Computed values

| compound | space group | case | method | remark | result |
|---|---|---|---|---|---|
| the product complex of the gas-phase ligand exchange SiF4 + AlH3 → SiHF3 + AlH2F | - | singlet | ωB97X-D3(BJ) | - | entropy minus the summed entropies of the isolated reactants, all at 1 bar and 298 K -112.7 J/(mol K); length of the additional F-Al bond between the two reactants 2.04 Å; order of the additional fluorine-aluminum bond between the two reacting species from Mayer analysis 0.30; overall charge on the first reactant's atoms by Hirshfeld (stockholder) partitioning -0.11 e |
| interstitial Se inside the layer in free-standing monolayer 2H-WSe2 | - | - | HSE06 | the same atoms are lower as another defect; not checked against measurements | binding energy of the free neutral atom to the sheet (positive if bound) -4.01 eV |
| orthorhombic titanium disilicide | Cmcm | F interstitial defect, lowest-energy site, F referenced to gas-phase F₂ | RPBE on rescaled r²SCAN geometries | not checked against measurements | solution energy without ZPE correction 0.74 eV; heat of solution with the ZPE correction calculated in r2SCAN 0.78 eV |
| rutile polymorph of TiO₂ | - | epitaxial (111) film, misfit strain +1%, C2 symmetry, a ≤ b in the ideal rutile setting | PBEsol | the same calculation in PBEsol on the r2SCAN+rVV10 structure missed its lab check | high-frequency dielectric constant along a 7.07; bb component of the electronic dielectric tensor 7.07; ε∞ (E ∥ c) 8.71 |
| interface of hexagonal close-packed rhenium (0001) with face-centered cubic iridium (111) | - | ordered bottom → top, strained ≤0.7%, close-packed directions in parallel | PBEsol with spin–orbit coupling + Landauer transport | the same calculation in r2SCAN missed its lab check; an idealized interface | resistance–area product (RA) 1.44 fΩ m²; R̄ (incident from bottom Re) 58.5 %; R̄ (incident from top Ir) 74.1 %; Landauer G/A 0.4613 ×10¹⁵ S/m² |
| Pbca Hf₀.₅Zr₀.₅O₂ doped with 6.25% Sn on the cation sublattice plus 1.56% uncompensated vacancies on the O sublattice | - | stress-free, Hf₁₅Zr₁₅Sn₂O₆₃ SQS supercell, one configuration | r²SCAN+rVV10 | not checked against measurements | E − E_Pca2_1 -10.2 meV per formula unit |
| N₂H₄* decomposition to NH₂NH* + H* over Ru(0001) in the presence of coadsorbed ethylcyclopentadienyl (EtCp) at 1.3 nm⁻² | - | simulation cell of 1.59 nm² in the surface plane | harmonic transition-state theory on RPBE//rev-vdW-DF2 | - | log10 of the rate constant of the forward reaction in s⁻¹ at 200 °C 4.3; log10 of the rate constant of the forward reaction in s⁻¹ at 300 °C 5.9; log10 of the rate constant of the forward reaction in s⁻¹ at 400 °C 7.0; log10(k_rev/s⁻¹) at 300 °C, per site at unit coverages 1.6 |
| clean Ge(001)-2×1 | - | reaction Ge2H6(g) → Ge2H5* + H* (dissociative adsorption) at the two atoms of one dimer (bare Ge and bare Ge), 2.56 nm² cell | transition-state theory on RPBE//r²SCAN+rVV10 | r2SCAN+rVV10 missed its lab check on barriers | common logarithm of the barrier-crossing frequency per free site, in s⁻¹, from the gas at 1 Torr and 300 °C -5.6; common logarithm of the barrier-crossing frequency per free site, in s⁻¹, from the gas at 1 Torr and 400 °C -4.6; common logarithm of the barrier-crossing frequency per free site, in s⁻¹, from the gas at 1 Torr and 500 °C -3.8 |
| gas-phase dissociative electron attachment e⁻ + Nb(OEt)4 → Nb(OEt)3 + OEt⁻ | - | - | B2GP-PLYP-D3(BJ)//ωB97X-D3(BJ) | not checked against measurements | thermochemical threshold at 0 K 2.27 eV |
| cubic copper | Fm3̄m | solute Si on the (111) surface, unreconstructed stepped (332) surface, 11.7 Å wide terraces, close-packed B steps with triangular microfacets, one step-edge Cu replaced by Si every 7.6 Å along the edge | PBEsol | - | z − z(unrelaxed step edge) -0.17 Å; in-plane offset Δx from the unrelaxed step edge in the step-down direction -0.17 Å; minimum Si-Cu distance 2.39 Å |
| pair of neutral Cs and Ta atoms in vacuum | - | most stable electronic state found, plus sign indicates excess positive charge on the Ta side | scalar-relativistic r²SCAN | - | dipole moment at a separation of 2.6 Å -6.50 D; dipole moment at a separation of 2.8 Å -6.90 D |
| SiMe3Cl adsorbed on GaN(0001), with OH on three in four of the top Ga atoms and H2O on the rest | - | coverage 0.95 per nm², reacted: split into SiC3H10O (with OH from the surface, unbound) and Cl (on Ga), 1 Si-Cl bond opened | RPBE-D3//r²SCAN+rVV10 | not checked against measurements; the slab has an unscreened polarization field; the surface is metastable, as it has a lower form; other products may be lower | reactive chemisorption energy, gas-phase reference (negative = exothermic) -1.09 eV |
| gas-phase dissociative electron attachment e⁻ + Ta(vinyl)F4 → TaF4 + C2H3⁻ | - | - | PBE0-D3(BJ)//ωB97X-D3(BJ) | not checked against measurements | thermochemical threshold at 0 K 2.80 eV |
| the gas-phase dissociative electron attachment e⁻ + P(OMe)3 → P(OMe)2⁻ + OCH3 | - | - | ωB97M-V//ωB97X-D3(BJ) | not checked against measurements | thermochemical threshold at 0 K 3.36 eV |
| hydroxylated α-Al₂O₃(0001) with 15.3 bridging OH/nm² | - | reaction O-H* + GaEt3 → O-GaEt2* + C2H6 (first ligand exchange), 1.37 nm² slab cell | HSE06-D3(BJ)//r²SCAN+rVV10 | not checked against measurements | adsorption energy prior to reaction, negative for binding -1.35 eV; overall reaction energy, from separated reactants to separated products -1.67 eV; reaction energy at the most stable site found, from separated reactants to separated products -1.75 eV; ΔE_rxn from the separated reactants to the adsorbed products, prior to desorption -2.02 eV; energy cost of desorbing the gaseous product from the surface 0.35 eV |
| reaction SiN(C(CH3)(NCH(CH3)2))(CH(CH3)2)* → iPr-amd* + Si* on Si-terminated NiSi2(111) | - | iPr-amd: N,N'-diisopropylacetamidinate | r²SCAN+rVV10//rev-vdW-DF2 | not checked against measurements | reaction energy with each species adsorbed separately -0.17 eV |